r2SCAN ΔSCF on r2SCAN+rVV10 geometries gives a surface O atom (bonded to N of the adsorbate; 2.7 Å above the adsorbate-free surface's top heavy atom) beside reacted NF3 (split into NO (with O from the slab, with no bond to the surface) and 3 × F (on Zr)) on bare (1̄11) surface of monoclinic ZrO₂ (adsorbed at an areal density of 0.75/nm²) (remark: its lab check passed, but had no case like this; other products may be lower; less sure, as electrons probably drifted into a level that the hole pulls down; functionals disagree widely) an O 1s core ionization energy (relative to the vacuum level of the surface with no adsorbate, calibrated using one experimental peak) of 541.90 eV, an O 1s CLS relative to the substrate component of 6.75 eV and an O 1s core-level shift from the substrate line (final-state part only) of 0.01 eV.

PBEsol ΔSCF on r2SCAN geometries predicts that Moᵢ in 4H-SiC (P6₃mc, no. 186) (4H polytype, charge 0, atom: Si with 4 C at 1.79 to 1.88 Å, 4.0 Å from the defect) (remark: such values missed their lab check; the frozen core may make Si's shifts 10 to 20% too large) has a Si 2p XPS chemical shift vs. the equivalent site in the defect-free crystal of -0.21 eV and a Si 2p core-level binding energy shift relative to the average over Si sites in the perfect crystal of -0.23 eV.

rev-vdW-DF2 gives the step in which adsorbed CH₂CHCH₂ and adsorbed O react to give adsorbed CH₂CHCH and adsorbed OH on Ir(211) (remark: not checked against measurements) a reaction energy with each species adsorbed separately of 0.20 eV.

r2SCAN ΔSCF on r2SCAN+rVV10 geometries predicts that a C atom (bonded to 2 H and 2 C) of intact adsorbed CpH on bare RuAl(110) surface (adsorbed at an areal density of 1.00/nm²) (remark: its lab check passed, but had no case like this) has a C 1s core-level binding energy relative to EF (calibrated against one experimental peak) of 284.36 eV.

r2SCAN on r2SCAN+rVV10 geometries gives reacted SiMe3Cl (split into C3H9Si (on O) and Cl (on In)) on amorphous InGaZnO4 with 6.9 OH per nm² (coverage 0.86 per nm²) (remark: one small patch, and a learned potential made the glass; the surface is metastable, as it has a lower form; other products may be lower) an E_vac(with adsorbate) − E_vac(without adsorbate) of -0.08 eV.

transition-state theory on r2SCAN+rVV10 predicts that the reaction MoCl5 → MoCl4* + Cl* at a full inhibitor layer of tris(dimethylamino)(methyl)silane (bound by SiMe(NMe2)3 → SiC5H15N2* + C2H6N*; 1.3 per nm²), less one molecule per cell, on bare (110) face of tungsten (A = 1.48 nm², P = 10 Pa) (remark: not checked against measurements; other bonds change too; the product can fall back, so it assumes a further step that takes 1 s; with estimated vibrations) has a lg(r_net / s⁻¹) per site, competing pathways excluded, T = 250 °C of 3.2, a lg(r_net / s⁻¹) per site, competing pathways excluded, T = 400 °C of 2.7 and a lg(r_net / s⁻¹) per site, competing pathways excluded, T = 550 °C of 2.4.

r2SCAN predicts that Naᵢ in low quartz (SiO₂) (total magnetic moment 0 μB for q = +1 and 1 μB for q = 0) (remark: one charge is never the lowest (negative U)) has a configuration coordinate displacement ΔQ for the +1/0 transition of 7.31 amu^½ Å and a largest single-atom relaxation between charge states +1 and 0 of 0.77 angstrom.

vdW-DF2 predicts that Si₂Cl₆ on the bare NiAl(110) surface (coverage 1.08 per nm², reacted: split into Si2Cl5 (on Ni) and Cl (on Al and Ni), 1 Si-Cl bond opened) (remark: the same calculation in r2SCAN+rVV10 missed its lab check; other products may be lower) has an adsorption energy of the reacted state relative to the gas-phase molecule (negative if exothermic) of -0.98 eV.

r2SCAN ΔSCF predicts that the V_O–Si_Hf center in HfZrO₄ (Pc, no. 7) (polar orthorhombic phase, Hf and Zr in alternate (001) planes, charge 0, on the O site with 2 Hf at 2.04 to 2.13 Å and 1 Zr at 2.17 Å, atom: O with 1 Si at 1.69 Å and 2 Zr at 2.12 to 2.25 Å, 1.7 Å from the defect) (remark: such values missed their lab check) has an O 1s XPS chemical shift vs. the equivalent site in the defect-free crystal of 0.81 eV, an O 1s core-level binding energy shift relative to the average over O sites in the perfect crystal of 0.59 eV, an initial-state term of ΔEB(O 1s) (defective minus perfect crystal, same site) of 0.57 eV and a ΔEB(O 1s) due to final-state effects (vs. the same site in the pristine host) of 0.24 eV.

DD-PBE0 on HSE06 geometries gives the V_Zn–Cu_Zn center in wurtzite ZnO (P6₃mc, no. 186) (charge 0, spin 3/2, about C1 symmetry, nucleus: O with 1 Cu at 1.94 Å and 3 Zn at 1.94 to 2.01 Å, 1.94 Å from the atom with the most spin) (remark: sensitive to the k-mesh; the sign means little, as η is near 1) a ¹⁷O quadrupole coupling constant of 0.96 MHz.

B3LYP-D4/C-PCM predicts that TS2 (GeH₂(OH)-TeGeH₃ + HF, Ge–Te cleavage, GeTe cluster model, aq.) (3 further explicit waters, etchant at 1 mol/L, associative path; at this point: Ge-Te breaks) has a d(Ge–Te) for the bond to the leaving group of 3.895 angstrom and an imag. freq. (abs. value) of 37 cm⁻¹.

r2SCAN-D4//ωB97X-D3(BJ) gives the gas-phase dissociative electron attachment e⁻ + GaMe3(AsH3) → GaMe2(AsH3) + CH3⁻ (remark: not checked against measurements) a thermodynamic threshold energy at 0 K of 3.08 eV.

scalar-relativistic LDA gives the Tc–Sn pair (neutral atoms, isolated) (lowest electronic state found, classical scattering, repulsive part of the potential, vs. center-of-mass energy) (remark: not checked against measurements) a momentum-transfer cross section at 100 eV of 5.21 Å², a momentum-transfer cross section at 300 eV of 3.33 Å², a momentum-transfer cross section at 1000 eV of 1.87 Å² and a momentum-transfer cross section at 3000 eV of 1.02 Å².

DD-PBE0 on HSE06 geometries predicts that Sc_Si in Si-I (charge 0, spin 1/2, about Cs symmetry, nucleus: Si with 4 Si at 2.35 to 2.36 Å, 7.19 Å from the atom with the most spin) (remark: sensitive to the k-mesh) has a Voronoi spin population of the atom of 0.009 electrons.

r2SCAN-D4/SMD//B3LYP-D4 predicts that the aqueous cleavage of the Si-Si bond of SiH2-Si on an edge of a ten-atom cage cut from silicon and capped with H, as on a (100) face (a cluster model of silicon) by OH⁻ (3 further explicit waters, etchant at 1 mol/L, associative path) (remark: this method missed its lab check) has a Gibbs free energy of activation ΔG‡ at 25 °C for the greatest climb from the reactants or any previously reached minimum of 52.5 kJ/mol and a log10 of the Eyring rate constant per bond (s⁻¹) at 25 °C and 1 M etchant of 3.6.

HSE06 on r2SCAN geometries gives an O atom (neighbours Ga at 1.83 Å (which has 4 O), Ga at 1.89 Å (4 O), Ga at 1.97 Å (5 O); 2.29 Å from the defect) at an O vacancy holding one H (charge +1; as H on metal; the missing O was bonded to 4 Ga; nearest metals Ga at 1.8 Å, Ga at 2.0 Å, Ga at 2.2 Å, Ga at 2.2 Å and Ga at 3.3 Å) in amorphous In-Ga oxide (In:Ga = 1:2) (remark: such values missed their lab check; a learned potential made the glass) a ¹⁷O QCC (C_Q) of 5.59 MHz and an asymmetry parameter of the nuclear quadrupole interaction of 0.24.

r2SCAN gives Ni substituting for Al at the coincidence interface of NiAl(110) with bcc Ta(110) (one antisite atom per 0.70 nm², matched at 2:3 surface cells, rotated by 0°, Ta strained by 0.1% and 0.1%) (remark: this method missed its lab check; an idealized interface, with no sites tried inside the Ta; the conductor would break within itself first) a Rice-Wang change in the work of separation per antisite atom, antisite on the Ta fracture surface (negative if embrittling) of 1.54 eV and a change in the work of separation per area (antisite atom on the Ta fracture surface) of 0.35 J/m².

r2SCAN+rVV10 predicts that PH3 adsorbed on Ge(100)-(2×1), with one H on each dimer atom (1.28 nm² cell) (remark: not checked against measurements) has an adsorption energy for molecular (undissociated) adsorption, negative if favourable of -0.23 eV.

PBEsol at r2SCAN's lattice predicts that Cᵢ in zinc-blende SiGe (an ordered alloy, charge -1, Cs symmetry, local vibrational mode: the 2nd highest of 3, mainly a stretch of Ge-C) has a harmonic vibrational frequency (64-site supercell, single k-point) of 698 cm⁻¹.

HSE06 on r2SCAN geometries gives Co interstitial migration in WC (P6̄m2, no. 187) (remark: not checked against measurements; a hybrid on so coarse a k-mesh is unreliable in a metal) an in-plane migration barrier, (001) plane of 3.24 eV.

HISS predicts that the N_O defect in a-In-Ga-Zn-O with a cation ratio of In:Ga:Zn = 2:2:1 (remark: a learned potential made the glass; not checked against measurements, and a related check on crystals missed) has a standard deviation over sites of the Fermi level at which charge states +1 and -1 have equal formation energy of 0.24 eV and a site-to-site spread (1σ) in the (+1/-1) defect level position above Ev of 0.24 eV.

harmonic transition-state theory on rev-vdW-DF2 predicts that Al(CH₃)₂Cl₂* + ScCl₂* -> Al(CH₃)Cl₂* + Sc(CH₃)Cl₂* on Al/Sc-terminated Al₃Sc (111) (remark: this method missed its lab check on barriers; the saddle is only one stage's, and another may be higher; DFT didn't follow the whole path) has a log10 of the forward rate coefficient in s⁻¹ per surface site at 200 °C, for unit coverages of the reactants of 3.3, a log10 of the forward rate coefficient in s⁻¹ per surface site at 300 °C, for unit coverages of the reactants of 5.1, a log10 of the forward rate coefficient in s⁻¹ per surface site at 400 °C, for unit coverages of the reactants of 6.3 and a log10 of the reverse rate constant in s⁻¹ at 300 °C, per site at unit coverages of 2.0.

PW6B95-D3(BJ)//ωB97X-D3(BJ) gives the abstraction reaction ZrCl₄ + SiCl₃ → ZrCl₃ + SiCl₄ in the gas phase (remark: the same calculation in ωB97M-V missed its lab check on transition metals' reaction enthalpies) a reaction enthalpy ΔHr (298 K) of 25.9 kJ/mol.

r2SCAN+rVV10 predicts that wurtzite-structure Al₀.₆₇Sc₀.₃₃N with 16.7% of its cation sites occupied by Y ((0001)-oriented film at +3% biaxial strain, single Al₂₄Sc₁₆Y₈N₄₈ special quasirandom structure) (remark: this method missed its lab check) has a kt2 (electromechanical coupling) of 38.6 %.